Simulation summary

Formula & Space group & measured & Method & Result \\
\hline
rhombohedral Al3Ga2As4P & #160 & - & PBE & density ρ 3.970 g/cm^3; nearest-neighbor distance averaged over all atoms 2.451 Å; a 4.025 Å; lattice parameter c 49.28 Å; average distance from the P site to its 4 nearest neighbors 2.428 Å \\
tetragonal yttrium scandium oxide (YScO3) & #140 & YScO3 (perovskite, Pnma): density 4.931 g/cm³ (from unit-cell volume) & r2SCAN & density ρ 4.869 g/cm^3; nearest-neighbor distance averaged over all atoms 2.104 Å; a 5.591 Å; lattice parameter c 7.937 Å; shortest distance between scandium and a neighbouring atom 1.984 Å \\
hexagonal ZrTa6SiC4 & #187 & - & PBE & density ρ 12.58 g/cm^3; nearest-neighbor distance averaged over all atoms 2.321 Å; a 3.143 Å; lattice parameter c 19.33 Å; average distance from the Zr site to its 12 nearest neighbors 3.156 Å \\
LiCdAuSn & F-43m & - & r2SCAN & density ρ 9.408 g/cm^3; nearest-neighbor distance averaged over all atoms 2.922 Å; a 6.747 Å; average distance from the Cd site to its 8 nearest neighbors 2.922 Å \\